## Cu2Sb2O2SSe (P4mm)
TASK results
hole mass (harmonic mean over directions): 0.433 m_e

## tetragonal CaPb2Se3 (#139)
DFT (PBEsol) results
formation energy: -1.03 eV per atom

## monoclinic PbGe3Si14C2 (#6), -2% isotropic strain within the (100) plane
DFT (PBEsol) results
energy relative to the unstrained cell: 8.336 meV/atom
mean in-plane stress, positive in tension: -3.478 GPa

## monoclinic Hf3V4N7 (#12)
HISS results
calculated band gap: 0.00 eV

## Zn2SnSiP4 (I-4)
DFT (LDA) results
lowest optical phonon at the zone centre (negative if imaginary): 88.42 cm⁻¹

## rhombohedral Y2Sb2Te3 (#166)
rVV10 results
volume: 33.8 Å³ per atom

## tetragonal Cd2Zn3Te5 (#119)
PET-OMat-S (machine-learned potential) results
shear modulus (Hill average): 18.12 GPa
Young's modulus (Hill average): 47.10 GPa
elastic constant C11: 67.19 GPa
elastic constant C12: 18.03 GPa
elastic constant C13: 31.84 GPa
elastic constant C33: 55.20 GPa

## tetragonal In2AsP (#123), +0.75% shear, axes [001] and [110]
DFT (LDA) results
remark: doubtful
mean Fermi velocity: 6.674 10⁵ m/s

## monoclinic C6H7NO3 (#11)
DFT (LDA) results
mean electron effective mass: 2.80 electron masses

## triclinic Fe3As2O8 (#2), +2% isotropic strain within the (001) plane
hybrid DFT (HSE06) results
calculated band gap: 2.30 eV

## tetragonal UPb (#141)
hybrid DFT (HSE06) results
density of states within about 0.2 eV of the Fermi level: 0.697 states/eV per atom
spin polarisation near the Fermi level: 31.33 %
largest spin moment on one atom: 2.753 μB

## MgLa3Ru (Pm-3m)
MACE-MPA-0 (machine-learned potential) results
bulk modulus: 45 GPa

## tetragonal CdZnTe2 (#115), +3% uniaxial deformation along [110], cell otherwise fixed
AM05 results
hole mass (harmonic mean over directions): 0.157 m_e

## tetragonal Sc4O3 (#139)
MACE-MPA-0 (machine-learned potential) results
elastic constant C44: 111.5 GPa
Poisson's ratio (Hill average): 0.263
longitudinal speed of sound in a polycrystal: 8.314 km/s
transverse speed of sound in a polycrystal: 4.714 km/s
elastic Debye temperature: 660.6 K

## orthorhombic Ag2CuSnTe4 (#42)
DFT (r2SCAN) results
volume: 30.8 Å³ per atom

## trigonal Li7Ag2 (#162)
hybrid DFT (HSE06) results
formation energy: -0.09 eV per atom